Calculated properties

compound; space group; system; theory; remark; result; lab value
Fe2Al; I41/amd; (110) surface, 5.0 Å film; DFT-PBEsol; -; surface energy σ 2.4 J m-2; -
A15 Nb3Si; Pm-3n; Sn substituting for Nb, 1 in 24; r2SCAN+D3(BJ)-ATM; -; DOS within ~0.4 eV of EF 0.781 states/eV per atom; -
rhombohedral MgGa₂HfO₆; #146; neutral Mg-on-Ga antisite defect (site 1 of 2), 40-atom cell; DFT (r2SCAN); -; "average outward movement of the atoms coordinating the defect site 0.060 angstrom; largest host-atom relaxation distance 0.088 angstrom"; -
orthorhombic ScZr₅Rh₆(010) surface; #65; 20.7 Å film; r2SCAN+SOC; -; DOS within ~0.2 eV of EF 0.742 states/eV per atom; -
trigonal Sr₃Ti₂RuO₉; #164; -; DFT (r2SCAN); -; "DOS within ~0.4 eV of EF 0.151 states/eV per atom; near-EF spin polarization -98.11 %; maximum local spin moment 1.251 Bohr magnetons"; -
monoclinic YSc₄In₂N₇; #12; Lu on the Sc site (site 1 of 2), 8.33% Lu; AM05; -; "calculated maximum gap around the Fermi energy 0.813 eV; calculated HOMO-LUMO gap 0.813 eV"; -
hexagonal Mg₃Y₃RhPd₂(101̄0) surface; #189; 6.3 Å film; hybrid DFT (HSE06); doubtful; DOS within ~0.2 eV of EF 0.550 states/eV per atom; -
rhombohedral ZnSe; #160; neutral vacancy on the Se sublattice (site 4 of 4), 32-atom cell, Se-rich; DFT (r2SCAN); -; E_f 3.9 eV; -
triclinic CaAu₁₀Ag₂; #2; -; DFT (r2SCAN); doubtful; DOS within ~0.4 eV of EF 0.238 states/eV per atom; -
tetragonal MgTiTa; #129; Al on the Mg site, 12.5% Al; DFT (r2SCAN); -; DOS within ~0.4 eV of EF 0.886 states/eV per atom; -
Ti4AuSbN2; P-6m2; neutral N vacancy, 32-atom cell, from the pure elements; OFR2; doubtful: it includes the strain energy of another functional's geometry; E_f 4.2 eV; -
orthorhombic Ni₇PtCu; #42; -; EAM (force field); -; bulk modulus K 190 GPa; -
tetragonal BeSnSb₂(110) surface; #122; 6.4 Å film; v2-sregTM; -; electron work function 4.8 eV; -
monoclinic BeHg₅Te₆(010) surface; #8; 20.2 Å film; DFT (r2SCAN); -; surface energy σ 0.1 J m-2; -
orthorhombic Fe₂Pt₃Al; #65; -; DFT (r2SCAN); -; magnetic moment per atom 1.1 μ_B/atom; -
monoclinic CoCNO₂H₅Cl₂; #15; neutral vacancy on the N sublattice, 48-atom cell; DFT (r2SCAN); -; "calculated maximum gap around the Fermi energy 0.893 eV; calculated HOMO-LUMO gap 0.089 eV"; -
α-TeO2; P41212; -; DFT-PBEsol; -; bulk modulus K 44 GPa; bulk modulus 45 GPa (paratellurite, 298 K, adiabatic)
hexagonal Pt(0001) surface; #194; 11.5 Å film; TM; doubtful: it includes the strain energy of another functional's geometry; surface energy σ 1.9 J m-2; Pt (Fm-3m): mean surface energy 2.28 J/m² (solid at melting point)
triclinic Ni₁₂P₅; #2; neutral vacancy on the P sublattice (10-fold site), 34-atom cell; BEEF-vdW; doubtful: the average over energy may be far from the value at the Fermi level itself, and can even change the other way; DOS within ~0.4 eV of EF 0.538 states/eV per atom; -
Si₂Te; -; neutral vacancy on the Si sublattice (next to 2 Si and 2 Te) in a sheet, 24-atom cell; DFT (r2SCAN); -; "thickness t measured between outermost atomic centres 7.395 angstrom; average outward movement of the atoms coordinating the defect site -0.344 angstrom; largest host-atom relaxation distance 1.618 angstrom"; -
trigonal In₄Sn₄Bi₃Sb; #156; -; SOGGA11; doubtful: it includes the strain energy of another functional's geometry; ΔE_mix vs. P3m1 InSnSb and P3m1 InSnBi 1.359 meV per atom; -
Mg4MoW3N8; Imm2; -; DFT (LDA); doubtful: it includes the strain energy of another functional's geometry; formation enthalpy -1.5 eV atom⁻¹; -
MgCd3Zn2Te5Se; Cm; -; MACE-MPA-0 (machine-learned potential); -; formation enthalpy -0.6 eV atom⁻¹; -
Nb2SnTe6; C2/m; -; DFT (LDA); -; DOS within ~0.4 eV of EF 0.512 states/eV per atom; -
Ag2SeS3Ta2O14; Pm; -; HSE06+D3; -; volume per atom 14 Å^3/atom; -
rhombohedral Ga₂Al₂NP₃(112̄0) surface; #160; 3.7 Å film; DFT-PBEsol; -; E_vac − E_CBM 3.6 eV; -
rhombohedral Mn₃Co₃Si₂(112̄0) surface; #160; 7.9 Å film; HSE03; -; magnetic moment per atom 1.9 μ_B/atom; -
trigonal Hf₂Pd₂Te₇Cl; #164; middle pair; MS-PBEl; -; DOS within ~0.4 eV of EF 0.539 states/eV per atom; -
orthorhombic Pd₁₃Cu₃; #38; neutral vacancy on the Cu sublattice (next to 1 Cu and 11 Pd), 32-atom cell, Pd-rich; r2SCAN+D3(BJ); -; E_f 1.4 eV; -
Al4NP2As; Cm; neutral P vacancy (site 2 of 2), 32-atom cell; PBE0; -; "calculated maximum gap around the Fermi energy 0.625 eV; calculated HOMO-LUMO gap 0.000 eV"; -
cubic Pt₆CuSb; #225; -; DFT (r2SCAN); -; DOS within ~0.4 eV of EF 0.696 states/eV per atom; -
AgNCO; Cmcm; Zn substituting for Ag, 12.5% Zn; r2SCAN+D3(BJ); -; "unit cell dimension a 3.381 angstrom; b lattice parameter 10.81 angstrom; lattice parameter c 6.143 angstrom; ⟨dNN⟩ (dopant site, 2-fold coordination) 1.979 angstrom; relative change in mean atomic volume -4.723 %"; -